DFT results

HSE06+SOC predicts that ScAl3C3 (space group P63/mmc) has a undoped Seebeck coefficient (a, 600 K) of -510 μV/K, a undoped Seebeck coefficient (a, 900 K) of -384 μV/K, a undoped Seebeck coefficient (c, 600 K) of 489 μV/K and a undoped Seebeck coefficient (c, 900 K) of 357 μV/K.
HSE06+SOC predicts that BaSr3Si2 (space group Pmc21) has a undoped Seebeck coefficient (a, 300 K) of -32 μV/K.
r²SCAN+SOC predicts that orthorhombic BaLaAuS3 (space group Cmcm, #63) has a undoped Seebeck coefficient (a, 900 K) of -579 μV/K, a undoped Seebeck coefficient (b, 900 K) of -450 μV/K and a undoped Seebeck coefficient (c, 900 K) of -315 μV/K.
HSE06+SOC gives orthorhombic ordered Sb2Se1.5S1.5 (space group Pmc2_1, #26) a undoped Seebeck coefficient (c, 900 K) of 22 μV/K.